{"compound": "Ti3Fe2Si3", "space_group": "P63/mcm", "method": "r²SCAN", "net magnetic moment μ [μB/atom]": 0.00}
{"compound": "ScCa2O3(112) surface", "space_group": "Immm", "method": "r²SCAN+rVV10", "E_vac − E_F [eV]": 3.19}
{"compound": "Mn7Fe", "space_group": "P4/mmm", "method": "r²SCAN", "remark": "61% if the elements aren't told apart", "dominant facet family's share of the equilibrium crystal shape (ECS) area [%]": 39}
{"compound": "Pd3IrLa2Ge4", "space_group": "P-4m2", "method": "r²SCAN", "E_form [eV atom⁻¹]": -0.85}
{"compound": "HgYCsSe3", "space_group": "Cmcm", "experimental value": "optical gap = 2.54 eV (orthorhombic, single crystal, (001) face), band gap = 2.54 eV (orthorhombic, single crystal, (001) face, measured on (001) crystal face), density = 5.954 g/cm³ (orthorhombic, single crystal, 153 K, calculated from X-ray cell)", "method": "HSE06+D3", "computed smallest direct band-gap energy E_g,dir [eV]": 2.41, "computed band gap including spin-orbit coupling [eV]": 2.30, "crystal density [g/cm^3]": 6.17, "energy above the lowest-energy combination of other phases [meV atom⁻¹]": -14}
{"compound": "tetragonal tungsten bronze Nb5Ba3O15", "method": "r²SCAN", "elongation of the equilibrium morphology": 1, "Wulff shape flatness": 1.054, "weighted surface energy γ̄ (Wulff shape) [J/m²]": 1.06, "5 nm particle formation energy [eV atom⁻¹]": -3.003, "sphericity of the equilibrium crystal shape": 0.93}
{"compound": "kesterite Ag2ZnGeS4", "space_group": "I-4", "system": "(110) surface", "method": "r²SCAN", "surface energy σ [J/m²]": 0.56}
{"compound": "Cu2TeSe3", "space_group": "P21", "method": "HSE06+D3", "average volume per atom [A^3/atom]": 19.3}
{"compound": "Ga6CdTe10", "space_group": "C2", "method": "r²SCAN+rVV10", "crystal density [g/cm^3]": 5.60, "energy above the lowest-energy combination of other phases [meV atom⁻¹]": 5, "atomization energy per atom [eV atom⁻¹]": 3.02}
{"compound": "FeBi2NaO6(010) surface", "space_group": "P2_1", "method": "r²SCAN+U", "remark": "may be polar", "surface energy σ [J/m²]": 0.87}
{"compound": "Sc3YO6", "space_group": "P2_1/m", "method": "HSE", "computed smallest direct band-gap energy E_g,dir [eV]": 4.26}
{"compound": "RuCoSrO5", "space_group": "C2/c", "method": "r²SCAN+U", "computed energy gap [eV]": 0.99}
{"compound": "Be2MgP2(0001) surface", "space_group": "P-3m1", "system": "sites: 1", "method": "the study of adsorption in the RPA (on RPBE's orbitals and r²SCAN+rVV10's structures)", "CO adsorption energy (RPA) [eV]": -0.23}
{"compound": "alpha-WB", "space_group": "I41/amd", "system": "(110) surface", "method": "GGA-PBEsol", "E_vac − E_F [eV]": 4.83}
{"compound": "Sn2Ag3Te4", "space_group": "C2/c", "method": "r²SCAN+rVV10", "E_form [eV atom⁻¹]": -0.12}
{"compound": "calcium metagermanate wollastonite(10-1) surface", "space_group": "P-1", "method": "r²SCAN", "surface energy σ [J/m²]": 0.76}
{"compound": "ZrSI", "space_group": "Pmmn", "method": "r²SCAN+rVV10", "exfoliation energy [meV/Å^2]": 16.6}
{"compound": "MgBeSn2P4", "space_group": "I-4", "method": "r²SCAN", "net magnetic moment μ [μB/atom]": 0.00}
{"compound": "PbPd8Se15O40", "space_group": "P1", "system": "no spin", "method": "HSE06+D3", "average volume per atom [A^3/atom]": 14.1}
{"compound": "Sn4CaTe5", "space_group": "I4/m", "method": "r²SCAN", "average volume per atom [A^3/atom]": 32.6}
{"compound": "In2CdGeN4", "space_group": "I-42m", "system": "In on the Cd site", "method": "the study of a defect (r²SCAN, against HSE06's band edges)", "ΔE_f of the defect at midgap under optimal growth conditions for its formation [eV]": -1.46}
{"compound": "IrSbS", "space_group": "Pca2_1", "system": "neutral S vacancy", "method": "r²SCAN", "vacancy-induced Δμ_tot [Bohr magnetons]": 0.00}
{"compound": "SnHgCu2Te3Se", "space_group": "Cm", "method": "HSE", "computed energy gap [eV]": 0.28}
{"compound": "Li6MgGa2", "space_group": "P-3m1", "method": "r²SCAN+rVV10", "G-modulus [GPa]": 20, "tensile modulus [GPa]": 49}
{"compound": "FeCdO3", "space_group": "Pnma", "method": "r²SCAN", "E_form [eV atom⁻¹]": -1.34}
{"compound": "Ta2TiC3", "space_group": "Immm", "system": "isolated Ga solute atom", "method": "r²SCAN", "dissolution energy of gallium [eV]": 2.59, "dissolution energy of gallium at saturation [eV]": 2.59, "Ga-induced volume change per dopant atom [Å³]": 0.8}
{"compound": "Ba5Co4MnO14", "space_group": "P21", "system": "interstitial Li", "method": "r²SCAN+U", "interstitial lithium binding energy [eV]": 2.10, "voltage for inserting one lithium atom [V]": 2.10, "volume change on inserting one Li atom [Å³]": 7.4, "net spin moment change of the simulation cell after inserting one lithium atom [Bohr magnetons]": -1}
{"compound": "Mo7W(0001) surface", "space_group": "R-3m", "method": "r²SCAN", "surface energy σ [J/m²]": 3.23}
{"compound": "HfDy2O5", "space_group": "P-1", "method": "r²SCAN", "remark": "4f levels left out", "computed energy gap [eV]": 4.59}
{"compound": "Mo15S19", "space_group": "P63/m", "system": "(10-10) surface", "method": "r²SCAN", "ΔE_H* (r2SCAN) [eV]": -0.06, "ΔE_S* (r2SCAN) [eV]": -0.11, "r²SCAN adsorption energy difference ΔE_H* − ΔE_S* [eV]": 0.06}
{"compound": "Hf4PdAg", "space_group": "P4/mmm", "method": "r²SCAN, for its lowest face", "γ_s [J/m²]": 1.48, "electron work function [eV]": 3.83}
{"compound": "Sr5B4TeO14", "space_group": "P4/mnc", "method": "r²SCAN", "compression modulus [GPa]": 86}